DFT results

Within PBEsol on HSE06 geometries, the Hf–H complex (Hf_Al–H_i) in wurtzite aluminium nitride (charge -1, spin 1/2, about C1 symmetry, nucleus: Hf with 1 H at 1.86 Å and 4 N at 2.03 to 2.15 Å, part of the defect and with the most spin) (remark: hardly checked against measurements for such a metal; the orbital term is left out, and may be large; the isotropic part lacks core polarization) is found to have a ¹⁷⁷Hf isotropic hyperfine parameter a_iso of 107 MHz and a ¹⁷⁷Hf anisotropic hyperfine parameter b (A∥ = a + 2b) of 20.2 MHz.
The Al–P complex (Al_Si–P_Si) in zircon-type hafnium(IV) silicate (charge +1, spin 1/2, about Cs symmetry, nucleus: Hf with 8 O at 2.06 to 2.29 Å, 2.2 Å from the atom with the most spin) was studied in PBEsol on HSE06 geometries (remark: the isotropic part lacks core polarization), where its ¹⁷⁷Hf isotropic hyperfine parameter a_iso equals -9.53 MHz and its ¹⁷⁷Hf anisotropic hyperfine parameter b (A∥ = a + 2b) equals -0.43 MHz.
The Hf–Si complex (Hf_Al–Si_Al) in corundum (aluminum(III) oxide) (charge -1, spin 1/2, about C3 symmetry, nucleus: Hf with 6 O at 1.99 to 2.22 Å, part of the defect, 2.66 Å from the atom with the most spin) was studied in HSE06 (remark: this charge is never the stable one; the isotropic part lacks core polarization), where its ¹⁷⁷Hf isotropic hyperfine parameter a_iso equals 28.6 MHz and its ¹⁷⁷Hf anisotropic hyperfine parameter b (A∥ = a + 2b) equals 1.64 MHz.
Within HSE06, the S–Ti complex (S_O–Ti_Hf) in m-hafnium(IV) oxide (charge -2, spin 1, on the O site with 3 Hf at a mean 2.08 Å, about C1 symmetry, nucleus: Hf with 6 O at 2.02 to 2.29 Å and 1 S at 2.51 Å, 3.46 Å from the atom with the most spin) (remark: hardly checked against measurements for such a metal; the isotropic part lacks core polarization) is found to have a ¹⁷⁷Hf isotropic hyperfine parameter a_iso of 9.48 MHz and a ¹⁷⁷Hf anisotropic hyperfine parameter b (A∥ = a + 2b) of 0.25 MHz.